At the r2SCAN meta-GGA level, Cu2Al3GaO8 (space group R-3m) (remark: doubtful: the cell's symmetry or starting geometry may have kept it from a lower structure) shows a D_calc of 5.008 g/cm^3. According to r2SCAN meta-GGA, Cs2SnCl5Br (space group I4mm) has a D_calc of 3.600 g/cm^3, a mean NN distance of 2.757 Å, a unit-cell edge length a of 7.523 Å, a lattice parameter c of 10.46 Å and a mean distance d_avg of the 6 nearest atoms from the Sn site of 2.484 Å. According to HSE06 hybrid DFT, HgPb3Se3Te (space group R3m) has a D_calc of 7.594 g/cm^3, a mean NN distance of 2.767 Å, a unit-cell edge length a of 10.22 Å, a lattice parameter c of 8.606 Å and a mean distance d_avg of the 3 nearest atoms from the Hg site of 2.623 Å. According to r2SCAN meta-GGA, Ti4WCo3 (space group P4/mmm) has a D_calc of 8.380 g/cm^3, a mean NN distance of 2.588 Å, a unit-cell edge length a of 3.036 Å, a lattice parameter c of 11.87 Å and a mean distance d_avg of the 8 nearest atoms from the W site of 2.676 Å. According to r2SCAN meta-GGA, Ni3CuAl2 (space group P4/mmm) has a D_calc of 7.112 g/cm^3, a mean NN distance of 2.447 Å, a unit-cell edge length a of 2.901 Å, a lattice parameter c of 8.148 Å and an average distance from the Ni site to its first coordination shell of 2.537 Å. At the DFT (PBEsol) level, Ti4SiCN2 (space group Pmm2) shows a D_calc of 4.249 g/cm^3, a mean NN distance of 2.111 Å, a unit-cell edge length a of 2.927 Å, a lattice parameter b of 5.429 Å, a lattice parameter c of 6.384 Å and a mean distance d_avg of the 6 nearest atoms from the Ti site of 2.297 Å. According to r²SCAN+rVV10, HfSnPtSe5S (space group P1) has a D_calc of 6.860 g/cm^3, a mean NN distance of 2.514 Å, a unit-cell edge length a of 6.240 Å, a lattice parameter b of 6.363 Å, a lattice parameter c of 6.380 Å and a mean nearest-neighbour (NN) distance of sulfur for a coordination number of 3 of 2.513 Å. According to HSE06 hybrid DFT, AlGa3P2Bi2 (space group C2) has a D_calc of 5.848 g/cm^3, a mean NN distance of 2.474 Å, a unit-cell edge length a of 13.06 Å, a lattice parameter b of 5.910 Å, a lattice parameter c of 5.907 Å and an interaxial angle β in the conventional cell of 116.9 degrees.